DFT results

[r2SCAN on HSE06 geometries] HfO2 in Pca21, interstitial O, charge +1, spin 1/2, about C1 symmetry, nucleus: O with 1 O at 1.32 Å and 3 Hf at 2.15 to 2.85 Å, part of the defect, 1.32 Å from the atom with the most spin (remark: this charge is never the stable one; the electron may be partly the host's own; in a test radical the isotropic part was over 25% off the all-electron value): isotropic ¹⁷O HFCC = -41.0 MHz, anisotropic ¹⁷O hyperfine coupling constant b (A∥ = a + 2b) = -57.4 MHz
[HSE06] α-quartz SiO2, Fe incorporated on the Si sublattice (FeSi), charge 0, spin 2, about C2 symmetry, nucleus: O with 2 Si at 1.61 Å, 4.03 Å from the atom with the most spin, mean of 2 alike: isotropic ¹⁷O HFCC = -0.34 MHz, anisotropic ¹⁷O hyperfine coupling constant b (A∥ = a + 2b) = -0.41 MHz, CQ(¹⁷O) = -5.17 MHz, electric field gradient asymmetry parameter = 0.28, spin density integrated over the atom's Voronoi cell = 0.006 electrons, spin-up minus spin-down p occupation in the atom's PAW sphere = 0.005 electrons